Simulation summary

formula & system & method & remark & result \\
\hline
non-crystalline InGaZnO$_{4}$ & Zn atom (bonded to 5 O; 3.97 Å from the defect) at interstitial H (charge -1; as a hydroxyl; nearest metals Ga at 2.3 Å, Ga at 2.4 Å, Zn at 2.4 Å, In at 2.6 Å and Zn at 2.7 Å) & HSE06 on r²SCAN geometries & such values missed their lab check; a learned potential made the glass; it may ionize in a larger cell; metals trap two of the electrons, and in HSE06 such forms are almost never as stable as charge +1; includes a lasting rearrangement of the glass; the sign means little, as η is near 1 & ⁶⁷Zn quadrupole coupling C_Q (eQV_zz/h) -12.0 MHz \\
a-SiO$_{2}$ slab with 4.1 surface OH per nm² & trimethylaluminium adsorbed on a full inhibitor layer of (dimethylamino)trimethylsilane (bound by SiMe3(NMe2) + H* → SiC3H9* + C2H7N; 2.8 per nm²), 1.45 nm² cell & transition-state theory on HSE06-D3(BJ)//r²SCAN+rVV10 & not checked against measurements; one patch of a glass that a learned potential made; the slab has a lower form; with estimated vibrations & activation energy for molecular desorption from the Arrhenius equation at 250 °C 0.50 eV; log10 of the molecular desorption rate constant in s⁻¹ at 150 °C 9.9; log10 of the molecular desorption rate constant in s⁻¹ at 250 °C 11.1; log10 of the molecular desorption rate constant in s⁻¹ at 350 °C 11.8 \\
Si(100)-(2×1), with one H on each dimer atom & reaction Si-H* + MoO2Cl2 → Si-Cl* + MoHO2Cl (ligand's swap with surface hydrogen), 1.18 nm² cell & r²SCAN+rVV10 & - & Si-Cl bond length of the newly formed bond in the product 2.08 Å \\
amorphous HfO2 with 6.7 OH per nm² & (benzene)(1,3-cyclohexadiene)ruthenium adsorbed, 1.19 nm² cell & transition-state theory on r²SCAN+rVV10 & not checked against measurements; one patch of a glass that a learned potential made & activation energy for molecular desorption from the Arrhenius equation at 250 °C 1.12 eV; log10 A (s⁻¹), molecular desorption, 250 °C 17.7; log10 of the molecular desorption rate constant in s⁻¹ at 150 °C 4.3; log10 of the molecular desorption rate constant in s⁻¹ at 250 °C 6.9; log10 of the molecular desorption rate constant in s⁻¹ at 350 °C 8.6; log10 of the molecular desorption rate constant in s⁻¹ at 450 °C 9.8 \\
reaction Ru(tmm)(CO)3* → Ru(tmm)(CO)2* + CO* on Ru(0001) precovered with 1.9 tmm per nm² & 1.59 nm² cell, tmm: trimethylenemethane & r²SCAN+rVV10//rev-vdW-DF2 & the same calculation in rev-vdW-DF2 missed its lab check on clean surfaces' barriers & reaction barrier measured from the adsorbed reactant 0.09 eV; transition-state energy relative to the gas-phase reactant -3.70 eV \\
bare Mo(110) & surface Mo atom (bonded to H and 10 Mo, and to 2 C of the adsorbate; 0.1 Å above the adsorbate-free surface's top heavy atom) beside reacted AlEt3 (split into C4H10Al (on Mo) and C2H5 (on Mo)), coverage 0.89 per nm² & r²SCAN ΔSCF on r²SCAN+rVV10 geometries & its lab check passed, but had no case like this; other products may be lower & binding energy E$_{b}$ of the molybdenum 3d5/2 level with respect to the Fermi energy after calibration to one experimental line 227.87 eV; Mo 3d5/2 binding energy shift relative to the substrate peak -0.03 eV; Mo 3d5/2 CLS in the initial-state approximation, relative to the substrate peak 0.11 eV; Mo 3d5/2 final-state shift vs. the substrate line -0.14 eV \\